Computed values

WSSe in R3m by DFT-LDA => cell volume per atom 18.4 Å3/atom
Sb2Te2S in R3m by HSE06@PBE => calculated lowest direct band-gap energy E_dir 0.640 eV
HfTiMo2C4 in C2/m by r2SCAN+SOC => calculated bandgap 0.00 eV
CsCl-type CaCd by r2SCAN+rVV10 => calculated bandgap 0.00 eV